DFT results

ordered Sn0.1Ge0.3Si0.6 (No. 44) was studied in HSEsol, where its calculated energy band gap equals 0.58 eV.

Within DFT-r2SCAN, Ca2TeCl2 (No. 164) (fixed Sr2TeCl2 cell) is found to have a calculated energy band gap of 3.24 eV.

TiIrHgAl (F-43m) was studied in DFT-r2SCAN, where its calculated energy band gap equals 0.00 eV.

Within DFT-PBEsol, Mg3CdTeS3 (No. 160) (uniaxial [11-20] strain of +1%) is found to have a calculated energy band gap of 1.53 eV.